At the r2SCAN+rVV10 level, monoclinic C$_{30}$H$_{32}$Cl$_{2}$Cu$_{2}$N$_{6}$O$_{2}$S$_{2}$ (#12) shows a quadrupole coupling size (O) of 9.97 MHz, a highest NQR line (O) of 2.93 MHz, a field gradient Vzz (S) of -19.4 ×10²¹ V/m², a field gradient's asymmetry (S) of 0.20, a quadrupole coupling size (S) of 32.6 MHz and a highest NQR line (S) of 16.4 MHz.